Simulation summary

crystal, symmetry, system, theory, remark, result, lab value
Cu₃Rh₂, #12, -, hybrid DFT (HSE06), -, density of states N(E) averaged over approximately E_F ± 0.4 eV 0.573 states/eV per atom, -
Rh₉MoCr₂, #164, -, hybrid DFT (HSE06), -, density of states N(E) averaged over approximately E_F ± 0.4 eV 0.653 states/eV per atom; spin polarisation of the electronic states near the Fermi level 25.18 %; max. atomic spin moment m_s 3.302 Bohr magnetons, -
TiIr, Cmmm, -, TPSS, -, density of states N(E) averaged over approximately E_F ± 0.4 eV 0.779 states/eV per atom, -
Pb₅Se₇, #12, cell parameters taken from Sn₅Se₇, SOGGA11, -, density of states N(E) averaged over approximately E_F ± 0.4 eV 0.403 states/eV per atom, -
Pb₃GeSi₁₀, #160, cell parameters taken from Sn₃GeSi₁₀, hybrid DFT (HSE06), -, density of states N(E) averaged over approximately E_F ± 0.4 eV 0.074 states/eV per atom, -
Sn₂Fe, #123, -, DFT (PBEsol), -, density of states N(E) averaged over approximately E_F ± 0.4 eV 0.825 states/eV per atom; spin polarisation of the electronic states near the Fermi level -23.26 %; maximum zone-centre phonon frequency ω_max of the modelled cell 206.2 cm⁻¹; max. atomic spin moment m_s 1.198 Bohr magnetons, "Sn2Fe (C16 (CuAl2 type), I4/mcm): ordered moment = 1.64 μB (for Fe, 5 K)"
GaAl₃P₂N₂, #139, -, DFT (r2SCAN), -, density of states N(E) averaged over approximately E_F ± 0.4 eV 0.227 states/eV per atom; maximum zone-centre phonon frequency ω_max of the modelled cell 523.5 cm⁻¹, -
Ga₂MoTi₃, #10, -, r2SCAN+SOC, -, density of states N(E) averaged over approximately E_F ± 0.4 eV 0.507 states/eV per atom, -
AlCuAgTe₃, #1, -, MS-PBEl, -, density of states N(E) averaged over approximately E_F ± 0.4 eV 0.472 states/eV per atom, -
In₃B₃As₂Sb₄, #156, -, DFT (r2SCAN), -, density of states N(E) averaged over approximately E_F ± 0.4 eV 0.251 states/eV per atom, -
BiSn₆Au₃Sb₂, #12, -, DFT (r2SCAN), -, density of states N(E) averaged over approximately E_F ± 0.4 eV 0.436 states/eV per atom, -
W₃Ta₂HfC₆, #99, cell parameters taken from HfTa₂Nb₃C₆, SCAN, -, density of states N(E) averaged over approximately E_F ± 0.4 eV 0.406 states/eV per atom, -
Sc₄Ba₄As₃P, #107, -, MS-PBEl, -, density of states N(E) averaged over approximately E_F ± 0.4 eV 0.906 states/eV per atom, -
VNbB₄, #47, "m/n superlattice, m = 1, n = 1", DFT (PBEsol), -, "density of states N(E) averaged over approximately E_F ± 0.4 eV 0.402 states/eV per atom; Hill shear modulus 231.5 GPa; VRH-averaged elastic modulus E 551.7 GPa; Drude plasma energy ħω_p averaged over directions 6.399 eV; product of resistivity and electron mean free path, averaged over directions 7.086 10⁻¹⁶ Ω m²; Poisson's ratio (Voigt–Reuss–Hill average) 0.192", -
Tl₄HgCd₃Cl₄, #121, (001)-plane biaxial strain: +2.4%, r2SCAN+SOC, doubtful, density of states N(E) averaged over approximately E_F ± 0.4 eV 0.091 states/eV per atom, -
Ru4TiO8, C2/m, -, DFT (PBEsol), -, density of states N(E) averaged over approximately E_F ± 0.4 eV 0.565 states/eV per atom, -